First-principles data

Crystal  Space group  Functional  Calculated bandgap [eV]
Rb2LiNpS4  #10  hybrid DFT (HSE06)  1.66
Ba6AuN3  P21/m  hybrid DFT (HSE06)  0.00
KTlMgF4  #107  hybrid DFT (HSE06)  5.13
La2SnTe  #166  hybrid DFT (HSE06)  0.00
Na(NH3)2Br  #15  hybrid DFT (HSE06)  5.29
C14H24Cu2O18  P-1  hybrid DFT (HSE06)  3.51
InGaMoO6  #102  hybrid DFT (HSE06)  2.43
FrCmPo2  #166  hybrid DFT (HSE06)  1.72
La2Pd4Si3P  #99  DFT (r2SCAN)  0.00
ScMgSn  #62  DFT (r2SCAN)  0.00
Rb2Na3I5  C2/m  hybrid DFT (HSE06)  4.57
TlIn2TiI6  #1  hybrid DFT (HSE06)  1.82